Calculated properties

| formula | symmetry | case | theory | remark | result |
|---|---|---|---|---|---|
| W2S3Se | P3m1 | - | LDA | - | calculated smallest direct gap 1.174 eV |
| baddeleyite-type hafnium dioxide | - | (001) biaxial strain, ε = -1% | GGA-PBEsol | - | hole mass (harmonic mean over directions) 2.574 m_e |
| NbTi3Si2Ge2 | Pmmm | - | GGA-PBEsol | - | density of states within about 0.2 eV of the Fermi level 0.614 states/eV per atom |
| NaSnFBr2 | P4/mmm | - | GGA-PBEsol | - | volume 30.5 Å³/atom |
| Ge4Si3 | R3m | (0001) biaxial strain, ε = -2.4% | GGA-PBEsol | - | lattice constant a 3.837 Å; lattice constant c 68.07 Å; density 4.303 g/cm³; mean distance to the nearest neighbour 2.368 Å; shortest distance from Ge to its first shell of neighbours 2.364 Å; longest distance from Ge to its first shell of neighbours 2.444 Å |
| ZrSeTe | - | 2D sheet, both in-plane lattice constants changed by +2% | GGA-PBEsol | - | density of states within about 0.2 eV of the Fermi level 0.145 states/eV per atom |
| VNiCu | Imm2 | -3% uniaxial strain along [001] | r²SCAN | doubtful: the k-mesh, or the interpolation on it, may be too coarse | density of states at the Fermi level 0.618 states/eV per atom |
| Ba4As3 | I-43d | uniaxially strained by -4.5% along [001] | GGA-PBE | - | density of states within about 0.4 eV of the Fermi level 0.630 states/eV per atom |
| NaLiIr2O4 | P2/m | (010) biaxial strain, ε = -1.2% | GGA-PBE | - | longest distance from Ir to its first shell of neighbours 2.105 Å; strain normal to the (010) plane 0.681 % |
| ScYO3 | R32 | - | GGA-PBE | - | lowest optical phonon at the zone centre (negative if imaginary) 156.4 cm⁻¹ |
| GaAlO3 | R3 | (0001) biaxial strain, ε = +2% | PET-OMat-S (machine-learned potential) | - | volume 10.2 Å³/atom |
| NaLiTe2 | P63/mmc | under 1.5 GPa | GGA-PBE | - | volume 27.9 Å³/atom |